Simulation summary

We ran rev-vdW-DF2 on the CHOH adsorbate on the Ru(10-15) slab with a pre-existing adlayer of 1.8 Cp rings/nm² (surface cell area 1.69 nm²) and found that its shortest C-Ru distance (adsorbate C, surface Ru) is 2.05 angstrom, its carbon–hydrogen bond length in the adsorbate is 1.11 angstrom, its carbon–oxygen bond length in the adsorbate is 1.39 angstrom and its oxygen–hydrogen bond length in the adsorbate is 0.99 angstrom.